Computed values

Q: What does r²SCAN give for SrSnF6 (Fm-3m)?
A: The computed smallest direct gap is 6.629 eV.